Computed values

an O vacancy with added Se near the interface of amorphous SiO2 on amorphous InGaZnO4 (model 2), 0.5 Å into the amorphous InGaZnO4 from interface 1 by r2SCAN meta-GGA (remark: one site in one model; includes a wider rearrangement of the stack; a lower structure may be missing; the defect moves or rebonds away from this site; not checked against measurements) => E_b(Se) at constant q = +2 (vs. free Se atom, E_b > 0 means bound) 2.34 eV, binding energy of Se relative to a free Se atom (positive if bound), Fermi level at the VBM of amorphous InGaZnO4 2.34 eV, E_b(Se) at E_F = midgap of a-InGaZnO4 (vs. free Se atom, E_b > 0 means bound) 2.34 eV